Simulation summary

We ran HLE16 on Bi incorporated on the Sn sublattice (Bi_Sn) (next to 3 S and 3 Se) in ZrSn₂S₂Se₄ (P3m1) (1 in 8) (remark: doubtful: the moment doesn't fit the electron count, so bands are partly filled on this k-mesh) and found that its cell spin magnetic moment is 0.558 Bohr magnetons and its max. atomic spin moment m_s is 0.062 Bohr magnetons.
When the (010) surface of InGaB2As4 (P1) (3.7 Å film) is calculated with hybrid DFT (HSE06), the EA is 3.74 eV.
When ordered CsI₀.₅Br₁.₅ (Cm) is calculated with DFT (r2SCAN) (remark: doubtful: the cell and its end members may not have kept one structure), the mixing energy relative to CsBr₂ and CsI₂ in the C2/m structure is -37.84 meV per atom.
We ran DFT (r2SCAN) on a neutral O monovacancy (V_O) (next to 2 Ti and 1 W) in HfWTi₂O₈ (Cmmm) (24-atom cell, from the pure elements) and found that its defect formation energy is 5.68 eV.
We ran DFT (r2SCAN) on K₂NaZnF₆ (Fm-3m) and found that its heat of formation is -2.63 eV per atom.
We ran PET-OMat-S (machine-learned potential) on CuBS₂ (P2₁) and found that its bulk elastic modulus is 60 GPa.
We ran hybrid DFT (HSE06) on TaNbSbO₇F (Amm2) and found that its volume per atom is 11.9 A^3/atom.
We ran PET-MAD-S 1.6 (machine-learned potential) on half-Heusler TiRhSb (F-43m) and found that its lowest zone-center optical phonon frequency (negative if imaginary) is 207.6 cm-1.
When InGa2BNP3 (P1) is calculated with hybrid DFT (HSE06) (remark: doubtful: it includes the strain energy of another functional's geometry), the mixing energy relative to Ga₃BNP₃ and In₃BNP₃ in the Cm structure is 34.62 meV per atom.
We ran LAK on wolframite-type gallium niobate (remark: doubtful) and found that its reciprocal of the direction-averaged inverse hole effective mass is 2.131 m_0.
When Cr₂Cu₂SbS₆ (C2/m) is calculated with hybrid DFT (HSE06), the heat of formation is -0.58 eV per atom.
We ran mBEEF on the (010) surface of Ag2Zn2TeO6 (C2/m) (9.2 Å film) (remark: doubtful: it includes the strain energy of another functional's geometry) and found that its surface energy per unit area is 0.54 J/m².